DFT results

At the ωB97M-V/SMD//B3LYP-D4 level, neutral aqueous hydrolysis of Si(OH)3–OSi(OH)2F (a cluster mimicking SiO2) at the Si–O bond (in neat water with 3 additional explicit waters, associative route) (remark: this method missed its lab check; the change with temperature is unreliable) shows a ΔG‡(80 °C, largest rise from reactants or any earlier minimum) of 87.3 kJ mol⁻¹, a lg(k/s⁻¹) per bond from Eyring theory in pure H2O at 80 °C of -0.1, a ΔG‡(160 °C, largest rise from reactants or any earlier minimum) of 104.3 kJ mol⁻¹ and a lg(k/s⁻¹) per bond from Eyring theory in pure H2O at 160 °C of 0.4. According to PBEsol on HSE06 geometries, interstitial Ag (Ag_i) in gallium nitride (GaN) (charge +2, spin 1/2, about Cs symmetry, nucleus: N with 4 Ga at 1.94 to 1.95 Å, 2.76 Å from the atom with the most spin) has a ¹⁴N isotropic hyperfine coupling constant of 5.81 MHz, a ¹⁴N anisotropic hyperfine constant b (A∥ = a + 2b) of 3.50 MHz, a ¹⁴N quadrupole coupling constant e²qQ/h of 0.26 MHz and a ∫(ρ↑ − ρ↓) dV over the atom's Voronoi cell of 0.068 electrons. At the HSE06 hybrid DFT level, Al on Si's site next to P on Si's site in ZrSiO4 (space group I41/amd) (charge +1, spin 1/2, about Cs symmetry, nucleus: O with 1 Al at 1.81 Å and 2 Zr at 2.23 to 2.34 Å, with the most spin) shows a p-projected spin magnetization within the atom's PAW sphere of 0.676 electrons. At the DD-PBE0 on HSE06 geometries level, the Ti-H pair (Ti_Al–H_i) in aluminum nitride (AlN) (charge -2, spin 1, about Cs symmetry, nucleus: Al with 4 N at 1.80 to 1.91 Å, 3.15 Å from the atom with the most spin, mean of 2 alike) shows a ²⁷Al nuclear quadrupole coupling constant (NQCC) of -6.39 MHz and a ∫(ρ↑ − ρ↓) dV over the atom's Voronoi cell of 0.009 electrons. At the rev-vdW-DF2 level, the band of the Hf-O stretch of OH bonded to Hf and Zr (mixed with the skeletal bend at Zr bonded to three Cl and two O; one mode per cell) at the reacting site after the step Hf-O-H* + ZrCl4 → Hf-O-ZrCl3* + HCl (earlier: HfCl4 binds at O-H and loses Cl as HCl, then H2O replaces the grafted group's Cl with OH, releasing HCl (three times)) on SiO2(101) (α-cristobalite, 4.9 single silanols/nm²) (1.6 nm² per periodic cell) (remark: not checked against measurements; the product may have lower forms) shows an IR intensity per cell from the dynamic dipole normal to the surface of 1.4 km/mol. According to r²SCAN+rVV10, single V atom on suspended 1H-MoS2 monolayer with three S-column vacancies surrounding a single ring (where the adatom comes to rest) has a Bader charge of V of 0.73 e, a Hirshfeld spin moment of V of 0.39 Bohr magnetons, a total spin moment M_tot of 1 Bohr magnetons, a nearest-neighbor V–Mo distance of 2.39 Å and a nearest-neighbor V–S distance of 2.49 Å. At the r²SCAN+rVV10//rev-vdW-DF2 level, the reaction Rh(hfac)(CO)2* → Rh(CO)2* + hfac* on Rh(211) precovered with 5.6 Al per nm² (1.78 nm² cell, hfac: hexafluoroacetylacetonate) (remark: the same calculation in rev-vdW-DF2 missed its lab check on clean surfaces' barriers; the slab's lower magnetic state isn't used; it binds differently on the clean surface; DFT didn't follow the whole path; the clean surface's value is doubtful) shows a ΔE_TS relative to the clean surface (gas-phase reference for both) of 0.00 eV. At the LAK ΔSCF on r²SCAN geometries level, a Zn atom (neighbours O at 1.93, 2.01 and 2.08 Å; H at 1.58 Å; nearest metal Zn at 3.07 Å; 1.58 Å from the defect) at two interstitial H from a split H2 (charge 0; as one H on metal and a hydroxyl; the metals nearest to either H are Zn at 1.6 Å, Ga at 2.5 Å, Zn at 2.5 Å, Ga at 3.2 Å and In at 3.7 Å) in reduced-density amorphous InGaZnO4 (ρ = 4.75 g cm⁻³) (remark: not checked against measurements; a learned potential made the glass) shows a Zn 2p binding energy relative to the average for zinc in the defect-free film of -0.49 eV. According to HSE06 on r²SCAN geometries, a Zn atom (bonded to 5 O; 3.08 Å from the defect) at interstitial H (charge +1; as a hydroxyl; nearest metals Zn at 2.4 Å, In at 2.5 Å, In at 2.6 Å, In at 2.7 Å and In at 3.0 Å) in amorphous InGaZnO_x (In/Ga/Zn molar ratio 5/1/6) (remark: such values missed their lab check; a learned potential made the glass; the structure isn't a minimum in HSE06) has a C_Q (e²qQ/h) of ⁶⁷Zn of -16.0 MHz. At the HSE06 hybrid DFT level, Zn-for-Si substitution near the interface of a-SiO2 capping a-InGaZnO4 (model 2) (0.9 Å into the amorphous SiO2 from interface 2, at a site bonded to 4 O, Fermi level at the VBM of amorphous InGaZnO4, against hcp Zn and Si) (remark: one site in one model; includes a wider rearrangement of the stack; a hybrid's energy for a metal is a doubtful reference; not checked against measurements) shows an E_form(q = -1) of 8.59 eV. At the HSE06-D3(BJ)//r²SCAN+rVV10 with a ωB97M-V cluster correction level, the etch step (*Ge)2(*GeH)Ge(NH2) + HF(g) → (*Ge)2GeF(NH2) + *GeH2 (HF breaking the Ge-Ge dimer bond) on germanium (100) surface in the 2×1 reconstruction with one hydrogen atom at each end of every dimer (A_cell = 1.28 nm²) (remark: r2SCAN+rVV10 missed its lab check on barriers; a higher saddle may lie on the way) shows an activation energy from the adsorbed state of 1.60 eV, a TS energy relative to isolated reactants of 0.92 eV and a ΔE‡_rev of 1.58 eV. At the rev-vdW-DF2//r²SCAN+rVV10 level, the reaction O-H* + Ti(NMe2)4 → O-Ti(NMe2)3* + HNMe2 (first ligand exchange) on hydroxylated monoclinic ZrO2(001), with 7.5 bridging OH per nm² (A_cell = 1.07 nm²) (remark: r2SCAN+rVV10 missed its lab check on barriers; no saddle was found; the barrier from the intact adsorbed state is unknown; the path ends above the lowest product, and the step's own rise may be far lower) shows an overall barrier height including desorption, max(E_j − E_i) over all states i and later states j of 0.35 eV. At the r2SCAN meta-GGA level, an O atom (bonded to 1 In and 2 Ga; 2.70 Å from the defect) at an O vacancy holding one H (charge +1; as H on metal; the missing O was bonded to 2 In and 2 Ga; nearest metals Ga at 1.9 Å, In at 2.3 Å, Ga at 2.5 Å, In at 2.8 Å and Ga at 3.6 Å) in amorphous InGaZnO_x (In/Ga/Zn molar ratio 2/3/1) (remark: not checked against measurements; a learned potential made the glass; without the cell's charged background, about 0.2 eV higher per unit of positive charge; with the core hole its sign may differ) shows an initial-state ΔBE(O 1s) vs. the O mean in the defect-free film of 0.48 eV and an O 1s binding energy shift without final-state effects, relative to the same atom in the absence of the defect of 0.11 eV. According to RPBE on rescaled r²SCAN geometries, a suspended (100)-oriented film, 1.1 nm in thickness, of cobalt monosilicide (CoSi) (space group P2_13, No. 198) (20 atomic layers thick, Co/Si termination on both sides, each cut 0.87 Å above the adjacent Co/Si layer, ordered N adsorption on the top side at a coverage of 5.2 atoms/nm²) (remark: this method missed its lab check on elements' work functions) has an average work function of the top and bottom surfaces of 5.00 eV. According to PBEsol ΔSCF on r²SCAN geometries, the Ag-vacancy pair (Ag_Zn–Vac_S) in cubic zinc sulfide (charge -1, atom: Ag with 3 Zn at 2.66 Å and 3 S at 2.75 Å, part of the defect) (remark: such values missed their lab check, which had only other elements) has an Ag 3d binding energy minus that of silver substituting for zinc in charge state -1 of 1.12 eV. At the LAK ΔSCF on r²SCAN geometries level, the mean line of the regular N atoms inside the electrode in a stack of TiN(001)/a-Ta2O5/TiN(001) stack (remark: one small model of the interface) shows a N 1s BE (vs. E_F, calibrated to one measured line) of 397.10 eV. According to LAK on r²SCAN geometries, an O atom (bonded to 2 In and 2 Zn; 3.43 Å from the defect) at an O vacancy (charge 0; the missing O was bonded to 4 In; nearest metals In at 1.7 Å, In at 2.0 Å, In at 2.5 Å, In at 2.9 Å and Zn at 3.7 Å) in amorphous In-Ga-Zn oxide (In:Ga:Zn = 10:1:1) (remark: such values missed their lab check; a learned potential made the glass) has a ¹⁷O quadrupolar coupling constant C_Q of 1.64 MHz. According to optB88-vdW//rev-vdW-DF2, the reaction Ti(N(CH3)2)2Cl2* → Ti(N(CH3)2)2Cl* + Cl* on Si-terminated C54-TiSi2(111) precovered with 3.7 N(CH3)2 per nm² (slab cell with a surface area of 1.36 nm²) (remark: the same calculation in rev-vdW-DF2 missed its lab check on clean surfaces' barriers; the saddle has no imaginary mode on a rigid slab; the surface itself rearranges; the layer rearranges into a higher form than its reference, and a lower one may exist) has a forward barrier E_a,fwd, referenced to the adsorbed reactant of 1.83 eV and a saddle-point energy with respect to the gaseous reactant of 1.15 eV. At the HSE06 hybrid DFT level, a substitutional Sc impurity at the Si site (Sc_Si) in sinoite (disilicon dinitride oxide) (charge +1, spin 1, about C1 symmetry, nucleus: Si with 1 O at 1.61 Å and 3 N at 1.71 to 1.75 Å, 1.75 Å from the atom with the most spin) shows a ∫(ρ↑ − ρ↓) dV over the atom's Voronoi cell of -0.005 electrons, a s contribution to the site's PAW-sphere spin magnetisation of -0.003 electrons, a p-projected spin magnetization within the atom's PAW sphere of -0.009 electrons and a d contribution to the site's PAW-sphere spin magnetisation of 0.002 electrons. At the RPBE on rescaled rev-vdW-DF2 geometries level, C diffusing outward at the Mo(100) surface (1.3 C nm⁻², initial state: lowest-energy site 2.15–4.3 Å deep, final state: lowest-energy site ≤ 2.15 Å deep) (remark: the same calculation in rev-vdW-DF2 missed its lab check) shows an overall energy barrier without zero-point correction of 1.42 eV. According to r²SCAN on HSE06 geometries, interstitial Ir (Ir_i) in m-hafnium oxide (charge +2, spin 1/2, about Ci symmetry, nucleus: Hf with 7 O at 2.02 to 2.29 Å, 4.73 Å from the atom with the most spin, mean of 2 alike) (remark: hardly checked against measurements for such a metal; the isotropic part lacks core polarization) has an isotropic hyperfine coupling constant of ¹⁷⁷Hf of 8.57 MHz and a dipolar ¹⁷⁷Hf hyperfine coupling constant T (A∥ = a_iso + 2T) of 1.49 MHz. According to PBEsol ΔSCF on r²SCAN geometries, Mg on Cu's site next to a vacancy of Cu in Cu2O (space group Pn-3m) (charge 0, atom: O with 3 Cu at 1.86 Å and 1 Mg at 2.00 Å, 1.6 Å from the defect) (remark: such values missed their lab check) has an O 1s BE shift vs. pristine crystal of -0.42 eV. At the ωB97M-V/C-PCM//B3LYP-D4 level, the aqueous cleavage of the In-P bond of In(OH)2(H2O)-PH2 (a cluster model of InP) by OH⁻ (6 further explicit waters, etchant at 1 mol/L, hydrolysis) (remark: this method missed its lab check; the metal has fewer neighbors than in many solids, so may react far more easily than its film; the metal may hold too few waters; ωB97M-V's barriers on metals are below measured ones) shows a ΔG‡(25 °C, largest rise from reactants or any earlier minimum) of 98.5 kJ mol⁻¹ and a decadic logarithm of the Eyring–Polanyi rate per bond in s⁻¹ at 25 °C with etchant at 1 mol dm⁻³ of -4.5. At the HSE06 hybrid DFT level, a Si dangling bond (backed by three N) with added Br near the interface of Si3N4 on the polar faces of GaN (1.0 Å into the amorphous Si3N4 from interface 2, the N face, (000-1), of GaN against Si3N4) (remark: one site in one model; the site was built around H, so may be tight; a lower structure may be missing; the defect moves or rebonds away from this site; not checked against measurements) shows an energy gain on capture of a free Br atom (positive if bound) without change of the charge state +1 of 1.24 eV, an energy gain on capture of a free Br atom (positive if bound) without change of the charge state 0 of 2.57 eV, a binding energy with respect to free atomic bromine for a mid-gap Fermi level in GaN (positive means favourable) of 1.24 eV and an E_bind(Br) (isolated-atom reference, exothermic positive, E_F = E_CBM of GaN) of 2.57 eV.